First-principles data

formula & space group & functional & result \\
\hline
α-ThP$_{2}$O$_{7}$ & - & r²SCAN & electron density-of-states effective mass 27 m0; effective DOS N$_{c}$ (T = 300 K) 3.4e+21 cm⁻³; CB1–CB2 separation 0.00 eV; valence-band hole effective mass 13 m0; density-of-states mass m$_{d}$* for holes 20 m0; 300 K effective density of valence-band states N$_{V}$ 2.3e+21 cm⁻³ \\
LaZnInSe$_{3}$ & Cmcm, orthorhombic & r2SCAN+rVV10 & electron density-of-states effective mass 0.69 m0; effective DOS N$_{c}$ (T = 300 K) 1.5e+19 cm⁻³; CB1–CB2 separation 0.09 eV; valence-band hole effective mass 0.65 m0; density-of-states mass m$_{d}$* for holes 0.88 m0; 300 K effective density of valence-band states N$_{V}$ 2.1e+19 cm⁻³ \\
CsH$_{2}$BrF$_{8}$ & C2/m, monoclinic & r²SCAN & electron density-of-states effective mass 13 m0; effective DOS N$_{c}$ (T = 300 K) 1.1e+21 cm⁻³; CB1–CB2 separation 0.26 eV; valence-band hole effective mass 9.4 m0; density-of-states mass m$_{d}$* for holes 16 m0; 300 K effective density of valence-band states N$_{V}$ 1.6e+21 cm⁻³ \\
CsH3As4O12 & P1 & r²SCAN & electron density-of-states effective mass 0.59 m0; effective DOS N$_{c}$ (T = 300 K) 1.1e+19 cm⁻³; CB1–CB2 separation 1.22 eV; valence-band hole effective mass 15 m0; density-of-states mass m$_{d}$* for holes 13 m0; 300 K effective density of valence-band states N$_{V}$ 1.2e+21 cm⁻³ \\
CsAgInBr$_{6}$ & C2, monoclinic & r2SCAN+rVV10 & electron density-of-states effective mass 7.8 m0; effective DOS N$_{c}$ (T = 300 K) 5.5e+20 cm⁻³; energy separation to the next conduction band of the same spin 2.23 eV; valence-band hole effective mass 26 m0; density-of-states mass m$_{d}$* for holes 10 m0; 300 K effective density of valence-band states N$_{V}$ 8.4e+20 cm⁻³ \\
TiTaMoO$_{6}$ & P$\bar{3}$1c, trigonal & r2SCAN+U & electron density-of-states effective mass 7.5 m0; effective DOS N$_{c}$ (T = 300 K) 5.2e+20 cm⁻³; energy separation to the next conduction band of the same spin 0.00 eV; valence-band hole effective mass 17 m0; density-of-states mass m$_{d}$* for holes 24 m0; 300 K effective density of valence-band states N$_{V}$ 2.9e+21 cm⁻³ \\
K$_{4}$U$_{3}$TiN$_{8}$ & C2, monoclinic & r²SCAN & electron density-of-states effective mass 16 m0; effective DOS N$_{c}$ (T = 300 K) 1.6e+21 cm⁻³; energy separation to the next conduction band of the same spin 0.00 eV; valence-band hole effective mass 41 m0; density-of-states mass m$_{d}$* for holes 21 m0; 300 K effective density of valence-band states N$_{V}$ 2.4e+21 cm⁻³ \\
CsNa$_{2}$Ca$_{2}$F$_{7}$ & I4/mmm, tetragonal & r²SCAN & electron density-of-states effective mass 0.53 m0; effective DOS N$_{c}$ (T = 300 K) 9.6e+18 cm⁻³; CB1–CB2 separation 1.11 eV; valence-band hole effective mass 5.3 m0; density-of-states mass m$_{d}$* for holes 9.3 m0; 300 K effective density of valence-band states N$_{V}$ 7.1e+20 cm⁻³ \\
KEuCr$_{2}$O$_{8}$ & C2/m, monoclinic & r²SCAN & electron density-of-states effective mass 10 m0; effective DOS N$_{c}$ (T = 300 K) 8e+20 cm⁻³; energy separation to the next conduction band of the same spin 1.97 eV; energy offset to the CBM of the other spin channel 2.06 eV; valence-band hole effective mass 10 m0; density-of-states mass m$_{d}$* for holes 6.9 m0 \\
La$_{2}$Te$_{4}$SO$_{14}$ & P$\bar{1}$, triclinic & r²SCAN & electron density-of-states effective mass 2.0 m0; effective DOS N$_{c}$ (T = 300 K) 7.2e+19 cm⁻³; CB1–CB2 separation 0.14 eV; valence-band hole effective mass 4.0 m0; density-of-states mass m$_{d}$* for holes 6.4 m0; 300 K effective density of valence-band states N$_{V}$ 4.1e+20 cm⁻³ \\
C$_{8}$H$_{8}$OS$_{2}$ & P$\bar{1}$, triclinic & r2SCAN+rVV10 & electron density-of-states effective mass 11 m0; effective DOS N$_{c}$ (T = 300 K) 9.5e+20 cm⁻³; CB1–CB2 separation 0.00 eV; valence-band hole effective mass 4.9 m0; density-of-states mass m$_{d}$* for holes 4.4 m0; 300 K effective density of valence-band states N$_{V}$ 2.3e+20 cm⁻³ \\
Cs$_{3}$CaGe$_{2}$Br$_{9}$ & P$\bar{3}$m1, trigonal & r2SCAN+rVV10 & electron density-of-states effective mass 0.43 m0; effective DOS N$_{c}$ (T = 300 K) 7e+18 cm⁻³; CB1–CB2 separation 0.20 eV; valence-band hole effective mass 0.59 m0; density-of-states mass m$_{d}$* for holes 0.55 m0; 300 K effective density of valence-band states N$_{V}$ 1e+19 cm⁻³ \\
BaGeTe2 & C2/c & r2SCAN+rVV10 & electron density-of-states effective mass 1.2 m0; effective DOS N$_{c}$ (T = 300 K) 3.2e+19 cm⁻³; CB1–CB2 separation 0.00 eV; valence-band hole effective mass 0.46 m0; density-of-states mass m$_{d}$* for holes 1.7 m0; 300 K effective density of valence-band states N$_{V}$ 5.5e+19 cm⁻³ \\
Tl$_{5}$BrF$_{4}$ & C2/m, monoclinic & r2SCAN+rVV10 & electron density-of-states effective mass 0.55 m0; effective DOS N$_{c}$ (T = 300 K) 1e+19 cm⁻³; CB1–CB2 separation 1.40 eV; valence-band hole effective mass 0.87 m0; density-of-states mass m$_{d}$* for holes 0.94 m0; 300 K effective density of valence-band states N$_{V}$ 2.3e+19 cm⁻³ \\
ZnPt(CN)$_{4}$ & P4$_{2}$/mcm, tetragonal & r²SCAN & electron density-of-states effective mass 8.7 m0; effective DOS N$_{c}$ (T = 300 K) 6.5e+20 cm⁻³; CB1–CB2 separation 0.00 eV; valence-band hole effective mass 24 m0; density-of-states mass m$_{d}$* for holes 16 m0; 300 K effective density of valence-band states N$_{V}$ 1.6e+21 cm⁻³ \\
K$_{2}$EuF$_{6}$ & Immm, orthorhombic & r²SCAN & electron density-of-states effective mass 15 m0; effective DOS N$_{c}$ (T = 300 K) 1.4e+21 cm⁻³; energy separation to the next conduction band of the same spin 0.17 eV; energy offset to the CBM of the other spin channel 3.84 eV; valence-band hole effective mass 9.2 m0; density-of-states mass m$_{d}$* for holes 11 m0 \\
Na$_{2}$MnCl$_{4}$ & Pbam, orthorhombic & r2SCAN+U & electron density-of-states effective mass 4.5 m0; effective DOS N$_{c}$ (T = 300 K) 2.4e+20 cm⁻³; energy separation to the next conduction band of the same spin 0.31 eV; valence-band hole effective mass 13 m0; density-of-states mass m$_{d}$* for holes 15 m0; 300 K effective density of valence-band states N$_{V}$ 1.5e+21 cm⁻³ \\
K(H$_{3}$PO$_{4}$)(H$_{2}$PO$_{4}$) & P2$_{1}$/c, monoclinic & r²SCAN & electron density-of-states effective mass 0.54 m0; effective DOS N$_{c}$ (T = 300 K) 9.9e+18 cm⁻³; CB1–CB2 separation 1.20 eV; valence-band hole effective mass 12 m0; density-of-states mass m$_{d}$* for holes 12 m0; 300 K effective density of valence-band states N$_{V}$ 1.1e+21 cm⁻³ \\
LaAgZnAs$_{2}$ & P3m1, trigonal & r²SCAN & electron density-of-states effective mass 0.28 m0; effective DOS N$_{c}$ (T = 300 K) 3.6e+18 cm⁻³; CB1–CB2 separation 0.96 eV; valence-band hole effective mass 0.30 m0; density-of-states mass m$_{d}$* for holes 0.64 m0; 300 K effective density of valence-band states N$_{V}$ 1.3e+19 cm⁻³ \\
Bi$_{14}$Mo$_{5}$O$_{36}$ & C2, monoclinic & r²SCAN & electron density-of-states effective mass 5.2 m0; effective DOS N$_{c}$ (T = 300 K) 3e+20 cm⁻³; CB1–CB2 separation 0.00 eV; valence-band hole effective mass 18 m0; density-of-states mass m$_{d}$* for holes 15 m0; 300 K effective density of valence-band states N$_{V}$ 1.5e+21 cm⁻³ \\
BaNi(SeO$_{3}$)$_{2}$ & Pnma, orthorhombic & r2SCAN+U & electron density-of-states effective mass 8.1 m0; effective DOS N$_{c}$ (T = 300 K) 5.8e+20 cm⁻³; energy separation to the next conduction band of the same spin 0.00 eV; valence-band hole effective mass 3.6 m0; density-of-states mass m$_{d}$* for holes 4.4 m0; 300 K effective density of valence-band states N$_{V}$ 2.3e+20 cm⁻³ \\
Cs$_{2}$Mn$_{3}$S$_{4}$ & C222, orthorhombic & r2SCAN+rVV10 & electron density-of-states effective mass 1.9 m0; effective DOS N$_{c}$ (T = 300 K) 6.6e+19 cm⁻³; energy separation to the next conduction band of the same spin 0.15 eV; energy offset to the CBM of the other spin channel 0.17 eV; valence-band hole effective mass 1.9 m0; density-of-states mass m$_{d}$* for holes 1.7 m0 \\
K$_{2}$CaP$_{2}$O$_{6}$ & C2/m, monoclinic & r²SCAN & electron density-of-states effective mass 0.73 m0; effective DOS N$_{c}$ (T = 300 K) 1.6e+19 cm⁻³; CB1–CB2 separation 0.74 eV; valence-band hole effective mass 1.5 m0; density-of-states mass m$_{d}$* for holes 1.7 m0; 300 K effective density of valence-band states N$_{V}$ 5.7e+19 cm⁻³ \\
KTlPb$_{2}$Cl$_{8}$ & P2/m, monoclinic & r2SCAN+rVV10 & electron density-of-states effective mass 3.5 m0; effective DOS N$_{c}$ (T = 300 K) 1.7e+20 cm⁻³; CB1–CB2 separation 2.15 eV; valence-band hole effective mass 1.1 m0; density-of-states mass m$_{d}$* for holes 1.3 m0; 300 K effective density of valence-band states N$_{V}$ 3.9e+19 cm⁻³ \\